With r2SCAN+rVV10 on rev-vdW-DF2 geometries, we obtain for an ordered monolayer of the thiol C12H23F3S (R-SH → RS* + H*, R = 12,12,12-trifluorododecyl, H* on a surface anion) on clean alpha-Al₂O₃ (0001) (remark: not checked against measurements; a small difference, which magnifies errors) an incremental reaction energy per added molecule (2.56 → 3.41 nm⁻², negative if exothermic) of -2.6 eV. Calculations on an inhibitor layer of 1,3-diisopropylimidazol-2-ylidene (bound by IiPr + H* → C9H17N2*) on amorphous SiO₂ with 4.1 OH/nm² (1.45 nm² cell) with optB88-vdW//r2SCAN+rVV10 (remark: r2SCAN+rVV10 missed its lab check on layers' densities and losses; one more molecule would fit; one patch of a glass that a learned potential made; the slab has a lower form) yield a reaction energy per added molecule from 0 to 0.7 per nm² of -2.82 eV and a reaction energy per added molecule from 0.7 to 1.4 per nm² of -2.06 eV. With rev-vdW-DF2, we obtain for an ordered monolayer of the amine C12H27N (R-NH2 → RNH2*, R = dodecyl) on bare Co(0001) (remark: not checked against measurements; a small difference, which magnifies errors) an incremental reaction energy per added molecule (3.81 → 4.76 nm⁻², negative if exothermic) of -1.6 eV and an incremental reaction energy per added molecule (4.76 → 5.44 nm⁻², negative if exothermic) of -1.1 eV. Calculations on an ordered monolayer of the amine C18H39N (R-NH2 → RNH2*, R = octadecyl) on pristine (110) facet of W with r2SCAN+rVV10 on rev-vdW-DF2 geometries (remark: not checked against measurements; a small difference, which magnifies errors) yield an incremental reaction energy per added molecule (3.54 → 4.04 nm⁻², negative if exothermic) of -2.2 eV and an incremental reaction energy per added molecule (4.04 → 4.72 nm⁻², negative if exothermic) of -2.0 eV. Calculations on an inhibitor layer of bis(dimethylamino)dimethylsilane (bound by SiMe2(NMe2)2 → SiC6H17N2* + ½ H2) on clean (110) surface of molybdenum (1.54 nm² cell) with RPBE//r2SCAN+rVV10 (remark: r2SCAN+rVV10 missed its lab check on layers' densities and losses; its electronic state is in doubt; the full layer is bonded otherwise than a lone molecule) yield a reaction energy per added molecule from 2 to 2.6 per nm² of 3.35 eV. With r2SCAN+rVV10 on rev-vdW-DF2 geometries, we obtain for an ordered monolayer of the phosphonic acid C4H11O3P (R-PO(OH)2 → RPO3H* + ½ H2, R = butyl) on pristine (100) facet of Cu (remark: not checked against measurements; a small difference, which magnifies errors; at one density or more, a proton has passed between the heads, so the equation gives their average form) an incremental reaction energy per added molecule (4.51 → 5.26 nm⁻², negative if exothermic) of -1.9 eV. Calculations on an ordered monolayer of the amine C12H27N (R-NH2 → RNH2*, R = dodecyl) on clean monoclinic HfO₂(001) with rev-vdW-DF2 (remark: not checked against measurements; a small difference, which magnifies errors; at one density or more, includes a rearrangement of the surface) yield an incremental reaction energy per added molecule (2.53 → 3.79 nm⁻², negative if exothermic) of -2.3 eV. With rev-vdW-DF2, we obtain for an ordered monolayer of the carboxylic acid C11H5F17O2 (R-COOH → RCOO* + ½ H2, R = 1H,1H,2H,2H-perfluorodecyl) on pristine (0001) facet of Ru (remark: not checked against measurements; a small difference, which magnifies errors) an incremental reaction energy per added molecule (2.27 → 2.65 nm⁻², negative if exothermic) of -3.0 eV and an incremental reaction energy per added molecule (2.65 → 3.17 nm⁻², negative if exothermic) of -1.8 eV. Calculations on an ordered monolayer of the carboxylic acid C7H5F9O2 (R-COOH → RCOO* + H*, R = 1H,1H,2H,2H-perfluorohexyl, H* on a surface anion) on bare Cu2O(111) with optB88-vdW on rev-vdW-DF2 geometries (remark: not checked against measurements; a non-stoichiometric surface may be more stable; a small difference, which magnifies errors; at one density or more, protons moved, so the layer isn't quite the equation's product; at one density or more, includes a rearrangement of the surface) yield an incremental reaction energy per added molecule (1.61 → 2.15 nm⁻², negative if exothermic) of -1.7 eV and an incremental reaction energy per added molecule (2.15 → 3.23 nm⁻², negative if exothermic) of -2.3 eV. Calculations on an ordered monolayer of the alcohol C18H38O (R-OH → RO* + H*, R = octadecyl, H* on a surface anion) on clean monoclinic WO₃(001) with r2SCAN+rVV10 on rev-vdW-DF2 geometries (remark: not checked against measurements; a small difference, which magnifies errors; at one density or more, protons moved, so the layer isn't quite the equation's product) yield an incremental reaction energy per added molecule (1.84 → 3.69 nm⁻², negative if exothermic) of -2.9 eV. Calculations on an inhibitor layer of thiophene (bound by thiophene → C4H3S* + ½ H2) on bare (100) face of TiN (1.78 nm² cell) with r2SCAN+rVV10 (remark: this method missed its lab check on layers' densities and losses; its electronic state is in doubt; this layer may not form) yield a reaction energy per added molecule from 0 to 0.6 per nm² of -0.48 eV, a reaction energy per added molecule from 0.6 to 1.1 per nm² of -0.51 eV, a reaction energy per added molecule from 1.1 to 1.7 per nm² of -0.49 eV, a reaction energy per added molecule from 1.7 to 2.2 per nm² of -0.46 eV, a reaction energy per added molecule from 2.2 to 2.8 per nm² of -0.55 eV and a reaction energy per added molecule from 2.8 to 3.4 per nm² of -0.52 eV. Calculations on an ordered monolayer of the silanetriol C18H40O3Si (O-H* + R-Si(OH)3 → O-Si(OH)2R* + H2O, R = octadecyl) on (0001) surface of β-Si₃N₄ with OH and NH coverages of 6.0 and 6.0 nm⁻² with rev-vdW-DF2 (remark: not checked against measurements; the silanes aren't cross-linked; a small difference, which magnifies errors) yield an incremental reaction energy per added molecule (2.00 → 4.00 nm⁻², negative if exothermic) of -1.5 eV. Calculations on an inhibitor layer of butanal (bound by butanal + H* → C4H9O*) on hydroxylated monoclinic ZrO₂ (1̄11) surface with a bridging OH density of 4.5 nm⁻² (1.33 nm² cell) with rev-vdW-DF2//r2SCAN+rVV10 (remark: r2SCAN+rVV10 missed its lab check on layers' densities and losses) yield a reaction energy per added molecule from 0 to 0.8 per nm² of -1.33 eV, a reaction energy per added molecule from 0.8 to 1.5 per nm² of -1.27 eV, a reaction energy per added molecule from 1.5 to 2.3 per nm² of -1.32 eV, a reaction energy per added molecule from 2.3 to 3 per nm² of -1.18 eV and a reaction energy per added molecule from 3 to 3.8 per nm² of -0.49 eV. Calculations on an ordered monolayer of the alkene C14H12 (Si-H* + R-CH=CH2 → Si-CH2CH2R*, R = biphenyl-4-yl) on H-passivated Si(111) surface with one H per top-layer Si with rev-vdW-DF2 (remark: not checked against measurements; a small difference, which magnifies errors) yield an incremental reaction energy per added molecule (3.13 → 3.91 nm⁻², negative if exothermic) of -2.7 eV and an incremental reaction energy per added molecule (3.91 → 5.21 nm⁻², negative if exothermic) of -0.5 eV.